First-principles data

| Formula | Symmetry | Case | Functional | Remark | Result | experiment |
|---|---|---|---|---|---|---|
| Yb2FeH6 | Fm-3m, cubic | - | HSE06 hybrid DFT | - | E_onset (α = 10 μm⁻¹) 5.492 eV; reflectance at 589 nm 11.94 %; refractive index at 589 nm 2.056; optical constant k at λ = 589 nm 0.000; refractive index at 193 nm 2.790; optical constant k at λ = 193 nm 0.387 | - |
| SnSeO5 | C2/c, monoclinic | pressure: 1.5 GPa | DFT (PBEsol) | - | E_onset (α = 10 μm⁻¹) 3.379 eV; reflectance at 589 nm 13.50 %; refractive index at 589 nm 2.162; optical constant k at λ = 589 nm 0.004; refractive index at 193 nm 1.934; optical constant k at λ = 193 nm 0.627 | - |
| trigonal Se | - | +3% shear deformation between [11-20] and [0001] | r2SCAN+D3(BJ) | doubtful: it relaxed to a cell whose proportions differ from the given one's by over 8% | E_onset (α = 10 μm⁻¹) 1.629 eV; reflectance at 589 nm 34.64 %; refractive index at 589 nm 3.764; optical constant k at λ = 589 nm 0.585; refractive index at 193 nm 1.673; optical constant k at λ = 193 nm 1.163 | unstrained Se (hexagonal, P3121): refractive index 2.9 (at 4000 nm, in the basal plane) |
| Cs3InF6 | I4/mmm | - | DFT (PBEsol) | - | E_onset (α = 10 μm⁻¹) 6.219 eV; reflectance at 589 nm 4.853 %; refractive index at 589 nm 1.565; optical constant k at λ = 589 nm 0.000; optical constant k at λ = 193 nm 0.195 | - |
| MgSnSe2 | P4/nmm | - | N12-SX | doubtful | E_onset (α = 10 μm⁻¹) 1.067 eV; optical constant k at λ = 589 nm 2.103 | - |
| CsCdZn3As3 | Pmm2, orthorhombic | - | HSE06 hybrid DFT | - | E_onset (α = 10 μm⁻¹) 2.363 eV; reflectance at 589 nm 33.97 %; refractive index at 589 nm 3.772; optical constant k at λ = 589 nm 0.278; refractive index at 193 nm 1.141; optical constant k at λ = 193 nm 2.333 | - |
| HfSn2PtS8 | P3m1 | - | evGW0@PBEsol | - | E_onset (α = 10 μm⁻¹) 2.429 eV; reflectance at 589 nm 29.70 %; refractive index at 589 nm 3.395; optical constant k at λ = 589 nm 0.014; refractive index at 193 nm 2.641; optical constant k at λ = 193 nm 1.780 | - |
| Mg4ZnHgAs4 | P3m1, trigonal | uniaxially strained by -3% along [0001] | TPSS | - | E_onset (α = 10 μm⁻¹) 1.408 eV; reflectance at 589 nm 43.44 %; refractive index at 589 nm 4.402; optical constant k at λ = 589 nm 1.396; refractive index at 193 nm 0.918; optical constant k at λ = 193 nm 2.408 | - |
| HgCN2 | P21/c | -1.5% biaxial strain in the (001) plane, other dimensions held | DD-r2SCANH | - | E_onset (α = 10 μm⁻¹) 4.451 eV; reflectance at 589 nm 13.32 %; refractive index at 589 nm 2.150; optical constant k at λ = 589 nm 0.000; refractive index at 193 nm 2.003; optical constant k at λ = 193 nm 1.108 | - |
| Y2Ga4ScAlN8 | Amm2, orthorhombic | [001] axis strained by -3%, remaining dimensions unchanged | HSE06 hybrid DFT | - | E_onset (α = 10 μm⁻¹) 4.292 eV; reflectance at 589 nm 16.57 %; refractive index at 589 nm 2.373; optical constant k at λ = 589 nm 0.000; refractive index at 193 nm 2.815; optical constant k at λ = 193 nm 1.464 | - |
| BNH5Cl | Cmc21 | - | HSE06+D3 | - | E_onset (α = 10 μm⁻¹) 8.020 eV; reflectance at 589 nm 5.111 %; refractive index at 589 nm 1.584; optical constant k at λ = 589 nm 0.000; refractive index at 193 nm 1.762; optical constant k at λ = 193 nm 0.000 | - |
| RbLiGeF6 | P312, trigonal | - | HSE06 hybrid DFT | - | E_onset (α = 10 μm⁻¹) 9.523 eV; reflectance at 589 nm 2.090 %; refractive index at 589 nm 1.338; optical constant k at λ = 589 nm 0.000; refractive index at 193 nm 1.390; optical constant k at λ = 193 nm 0.000 | - |
| ThTlAuSe3 | Cmcm, orthorhombic | - | Hartree-Fock | - | E_onset (α = 10 μm⁻¹) 7.909 eV; reflectance at 589 nm 13.58 %; refractive index at 589 nm 2.167; optical constant k at λ = 589 nm 0.000; refractive index at 193 nm 2.575; optical constant k at λ = 193 nm 0.000 | - |
| LaY5Sc2O12 | P1, triclinic | pressure: 6 GPa | HSE06 hybrid DFT | - | E_onset (α = 10 μm⁻¹) 6.534 eV; reflectance at 589 nm 10.24 %; refractive index at 589 nm 1.941; optical constant k at λ = 589 nm 0.000; refractive index at 193 nm 2.593; optical constant k at λ = 193 nm 0.064 | - |
| Sr2AgO2Br | R-3m, rhombohedral | - | DFT (PBEsol) | - | E_onset (α = 10 μm⁻¹) 3.232 eV; reflectance at 589 nm 14.22 %; refractive index at 589 nm 2.211; optical constant k at λ = 589 nm 0.000; refractive index at 193 nm 2.211; optical constant k at λ = 193 nm 0.652 | - |
| Mg2SnO4 | C2/m, monoclinic | - | mTASK | - | E_onset (α = 10 μm⁻¹) 5.870 eV; reflectance at 589 nm 6.275 %; refractive index at 589 nm 1.668; optical constant k at λ = 589 nm 0.000; refractive index at 193 nm 1.890; optical constant k at λ = 193 nm 0.227 | - |
| AgAlO2 | Pna21 | +0.5% biaxial strain in the (001) plane | HSE06 hybrid DFT | - | E_onset (α = 10 μm⁻¹) 5.004 eV; reflectance at 589 nm 9.327 %; refractive index at 589 nm 1.879; optical constant k at λ = 589 nm 0.000; refractive index at 193 nm 2.098; optical constant k at λ = 193 nm 0.487 | - |
| Cs2TlPO4 | Imm2, orthorhombic | - | r2SCAN meta-GGA | - | E_onset (α = 10 μm⁻¹) 4.269 eV; reflectance at 589 nm 8.892 %; refractive index at 589 nm 1.850; optical constant k at λ = 589 nm 0.000; refractive index at 193 nm 1.534; optical constant k at λ = 193 nm 0.941 | - |
| 4H-Ge | - | - | MVS | - | E_onset (α = 10 μm⁻¹) 2.404 eV; reflectance at 589 nm 37.67 %; refractive index at 589 nm 4.171; optical constant k at λ = 589 nm 0.157; refractive index at 193 nm 1.284; optical constant k at λ = 193 nm 2.853 | Ge (amorphous): refractive index 4 (long-wavelength limit) |
| SiH4 | I-43m, cubic | - | HSE06+D3 | - | E_onset (α = 10 μm⁻¹) 8.297 eV; reflectance at 589 nm 4.072 %; refractive index at 589 nm 1.506; optical constant k at λ = 589 nm 0.000; refractive index at 193 nm 1.762; optical constant k at λ = 193 nm 0.000 | - |
| Ca2SnGeO6 | I4/m, tetragonal | at the lattice parameters of Ca2TiGeO6 | DFT (PBEsol) | - | E_onset (α = 10 μm⁻¹) 4.324 eV; reflectance at 589 nm 12.79 %; refractive index at 589 nm 2.113; optical constant k at λ = 589 nm 0.000; refractive index at 193 nm 2.671; optical constant k at λ = 193 nm 0.422 | - |
| ZrSeTe | I212121 | +1% uniaxial strain along [010] | HSE06 hybrid DFT | - | E_onset (α = 10 μm⁻¹) 2.342 eV; reflectance at 589 nm 25.99 %; refractive index at 589 nm 3.077; optical constant k at λ = 589 nm 0.089; refractive index at 193 nm 1.442; optical constant k at λ = 193 nm 1.290 | - |
| CaSnO3 | P4/mbm, tetragonal | - | r2SCANh | - | E_onset (α = 10 μm⁻¹) 5.047 eV; reflectance at 589 nm 9.820 %; refractive index at 589 nm 1.913; optical constant k at λ = 589 nm 0.000; refractive index at 193 nm 2.212; optical constant k at λ = 193 nm 0.337 | - |
| CaBi2GeO6 | R3, rhombohedral | at the lattice parameters of CaBi2NbO6 | QSGW | - | E_onset (α = 10 μm⁻¹) 4.963 eV; reflectance at 589 nm 14.14 %; refractive index at 589 nm 2.205; optical constant k at λ = 589 nm 0.000; refractive index at 193 nm 2.800; optical constant k at λ = 193 nm 1.265 | - |
| c-BN | - | +2.4% shear deformation between [110] and [001] | r2SCAN meta-GGA | - | E_onset (α = 10 μm⁻¹) 9.438 eV; reflectance at 589 nm 12.75 %; refractive index at 589 nm 2.111; optical constant k at λ = 589 nm 0.000; refractive index at 193 nm 2.337; optical constant k at λ = 193 nm 0.000 | unstrained BN (cubic, F-43m): refractive index 2.12 |
| CsKGe2As2 | P3m1, trigonal | - | LAK | - | E_onset (α = 10 μm⁻¹) 1.839 eV; reflectance at 589 nm 33.33 %; refractive index at 589 nm 3.534; optical constant k at λ = 589 nm 0.804; refractive index at 193 nm 1.218; optical constant k at λ = 193 nm 1.955 | - |
| AgAlGeS4 | I-4, tetragonal | [001] axis strained by +2%, remaining dimensions unchanged | HSE06 hybrid DFT | - | E_onset (α = 10 μm⁻¹) 3.570 eV; reflectance at 589 nm 18.83 %; refractive index at 589 nm 2.533; optical constant k at λ = 589 nm 0.000; refractive index at 193 nm 2.718; optical constant k at λ = 193 nm 1.870 | - |
| cubic RbCdF3 | - | - | MS-B86bl | - | E_onset (α = 10 μm⁻¹) 5.505 eV; reflectance at 589 nm 4.200 %; refractive index at 589 nm 1.516; optical constant k at λ = 589 nm 0.000; refractive index at 193 nm 1.751; optical constant k at λ = 193 nm 0.408 | - |
| Sn2MgO3 | Pmn2_1, orthorhombic | +2% (001) biaxial strain | HSE06 hybrid DFT | - | E_onset (α = 10 μm⁻¹) 2.486 eV; reflectance at 589 nm 19.84 %; optical constant k at λ = 589 nm 0.002; refractive index at 193 nm 1.686; optical constant k at λ = 193 nm 0.873 | - |
| SnTe | F-43m, cubic | - | OFR2 | - | E_onset (α = 10 μm⁻¹) 0.928 eV; reflectance at 589 nm 30.70 %; refractive index at 589 nm 3.140; optical constant k at λ = 589 nm 0.993; refractive index at 193 nm 1.038; optical constant k at λ = 193 nm 1.631 | SnTe (Fm-3m): refractive index 6.5 |
| K2PbSnGeTe4 | Cm | - | CAM-B3LYP | - | E_onset (α = 10 μm⁻¹) 4.156 eV; reflectance at 589 nm 20.87 %; refractive index at 589 nm 2.682; optical constant k at λ = 589 nm 0.000; refractive index at 193 nm 3.400; optical constant k at λ = 193 nm 1.890 | - |
| orthorhombic CsPbBr3 | - | uniaxially strained by -2.4% along [010] | rSCAN | - | E_onset (α = 10 μm⁻¹) 4.174 eV; reflectance at 589 nm 12.66 %; refractive index at 589 nm 2.105; optical constant k at λ = 589 nm 0.000; refractive index at 193 nm 1.246; optical constant k at λ = 193 nm 1.460 | - |